Calculated properties

monoclinic hafnium oxide, Ag dopant on a Hf site, charge -2, spin 1/2, about C1 symmetry, nucleus: Hf with 7 O at 1.99 to 2.27 Å, 3.7 Å from the atom with the most spin by HSE06 (remark: hardly checked against measurements for such a metal; the isotropic part lacks core polarization) → smallest-magnitude principal value of the ¹⁷⁷Hf hyperfine tensor 10.9 MHz, ¹⁷⁷Hf HFC principal value A_ii (second largest in magnitude) 11.5 MHz, ¹⁷⁷Hf principal hyperfine coupling constant (largest in magnitude) 14.7 MHz